Task: estimate the HSE06 hybrid DFT result for the tantalum-hydrogen pair (Ta$_{\mathrm{Hf}}$–H$_{\mathrm{i}}$) in ZrHfO$_{4}$ (No. 7) (polar orthorhombic phase, Hf and Zr in alternate (001) planes, charge +1, spin 1/2, about C1 symmetry, nucleus: Zr with 7 O at 2.04 to 2.25 Å, 3.46 Å from the atom with the most spin) (remark: hardly checked against measurements for such a metal; this charge is never the stable one; the isotropic part lacks core polarization).
Answer: Zr-91 spin-dipolar hyperfine constant A$_{dip}$ (A∥ = A$_{iso}$ + 2A_dip) -0.39 MHz